Simulation summary

Within HSE06, the (1 0 0) surface of Ga$_4$As$_3$P in P$\bar{4}$3m, #215 (top layer a half-occupied layer of As, then 2 Ga, from the bulk band edges) is found to have an ionization potential of 5.45 eV.
Within DD-RSH-CAM, $\mathrm{V_{Li}}$ in wurtz-kesterite Li$_2$ZnSnSe$_4$ (crystallographic site 2a located at 0.25, 0.34, 0.76) (remark: further charges may be stable) is found to have an acceptor ionization energy (0/-1) of 0.79 eV and a (0/-1) CTL below the CBM of 2.47 eV.
A configurationally random alloy of LaRh$_{0.5}$V$_{0.5}$O$_3$ in P2$_1$/c, #14 was studied in HSE06, where its calculated band-gap energy equals 2.12 eV.
Neutral $\mathrm{V_{O}}$ in cobalt chromate (CoCrO$_4$) in Cmcm, #63 (at (0, 0.25, 0.04), Wyckoff 8f, μ_O at the O-rich limit) was studied in r2SCAN+U, where its change in total magnetic moment equals 2 μ_B.
Within r2SCAN, a dilute Bi dopant in D0a Cu$_3$Al (remark: it replaces Al) is found to have a solution energy E$_{sol}$ at solute saturation of 1.85 eV and a solute misfit volume of 14.4 Å³ per solute atom.
The (1 0 1) surface of Cu$_2$GaAlS$_4$ in I$\bar{4}$, #82 (top layer S, then Al, S and Ga, from the bulk band edges) was studied in HSE06, where its ionization potential equals 6.24 eV.
The $\mathrm{Ge_{Zr}}$–$\mathrm{V_{Zr}}$ pair in monoclinic zirconia in P2$_1$/c, #14 was studied in HSE06 (remark: the host may rearrange around Ge_Zr–v_Zr(-2); the host may rearrange around v_Zr(-2); v_Zr can rearrange into a lower defect), where its pairing energy (($\mathrm{Ge_{Zr}}$–$\mathrm{V_{Zr}}$)$^{-2}$ formed from $\mathrm{Ge_{Zr}}^{0}$ + $\mathrm{V_{Zr}}^{-2}$, energy released on pairing) equals 0.97 eV.
The $\mathrm{V_{P}}$–$\mathrm{H_{i}}$ pair in 3C-gallium phosphide was studied in r2SCAN (remark: v_P–H_i(-2) can rearrange into a lower defect; v_P–H_i can rearrange into a lower defect; v_P can rearrange into a lower defect), where its pairing energy (($\mathrm{V_{P}}$–$\mathrm{H_{i}}$)$^{-2}$ formed from $\mathrm{V_{P}}^{-1}$ + $\mathrm{H_{i}}^{-1}$, energy released on pairing) equals 1.37 eV.